Simulation summary

With DFT (PBE), we obtain for Ga4AlP5 (I-4) an elastic constant C13 of 54.15 GPa, an elastic constant C33 of 125.2 GPa, an elastic constant C44 of 63.71 GPa, a ν_VRH of 0.234, an estimated Vickers hardness (empirical correlation) of 7.604 GPa and a longitudinal sound speed in the polycrystalline material of 6.285 km s⁻¹.
With DFT (PBEsol), we obtain for PdNiGaAl (P4mm) an elastic constant C13 of 157.2 GPa, an elastic constant C33 of 201.2 GPa, an elastic constant C44 of 86.76 GPa, a ν_VRH of 0.360, a longitudinal sound speed in the polycrystalline material of 5.379 km s⁻¹ and a transverse sound velocity v_t of the polycrystalline aggregate of 2.515 km s⁻¹.
Calculations on Al5PAs4 (I-4) with DFT (PBEsol) yield an elastic constant C13 of 56.85 GPa, an elastic constant C33 of 111.7 GPa, an elastic constant C44 of 52.85 GPa, a ν_VRH of 0.271, an estimated Vickers hardness (empirical correlation) of 6.129 GPa and a longitudinal sound speed in the polycrystalline material of 6.119 km s⁻¹.
With DFT (r2SCAN), we obtain for Sr3Zr2RuO9 (P-3m1) an elastic constant C13 of 127.7 GPa, an elastic constant C33 of 259.7 GPa, an elastic constant C44 of 99.48 GPa, a max. Γ phonon freq. (computed cell) of 844.4 cm^-1, a max. atomic spin moment m_s of 1.141 μB and a ν_VRH of 0.305.
Calculations on InGaSSe (R3m) with DFT-LDA yield an elastic constant C13 of 14.10 GPa, an elastic constant C33 of 36.44 GPa and an elastic constant C44 of 12.16 GPa.
With optB88-vdW, we obtain for WGeSi (I4mm) an elastic constant C13 of 90.53 GPa, an elastic constant C33 of 384.6 GPa and an elastic constant C44 of 153.2 GPa.
With DFT (PBE), we obtain for CsInI2 (P-3m1) an elastic constant C13 of 8.36 GPa, an elastic constant C33 of 17.70 GPa, an elastic constant C44 of 7.15 GPa, a ν_VRH of 0.322, a longitudinal sound speed in the polycrystalline material of 2.030 km s⁻¹ and a transverse sound velocity v_t of the polycrystalline aggregate of 1.041 km s⁻¹.
With PBE+D3(BJ), we obtain for SnGeS4 (P3m1) an elastic constant C13 of 12.45 GPa, an elastic constant C33 of 32.24 GPa, an elastic constant C44 of 11.91 GPa and a ν_VRH of 0.232.